DFT results

| formula | symmetry | system | functional | result |
|---|---|---|---|---|
| Li<sub>2</sub>TaNbO<sub>6</sub> | R-3, rhombohedral | - | HSE06@PBE | computed E<sub>gap</sub> 4.74 eV |
| C54 TiSi<sub>2</sub> | - | (001) surface plane, 8.5 Å thick film | vdW-DF-cx | DOS near E<sub>F</sub> (about ±0.2 eV) 0.735 states/eV per atom |